First-principles data

## monoclinic InGaZnO$_{4}$ [P2/m], lithium–fluorine complex (Li$_\text{Zn}$–F$_\text{i}$), chemically ordered alloy
r2SCAN results
remark: Li_Zn–F_i(0) can rearrange into a lower defect; Li_Zn–F_i can rearrange into a lower defect
trap level E$_{t}$ − E$_{v}$ (0/-1): 0.23 eV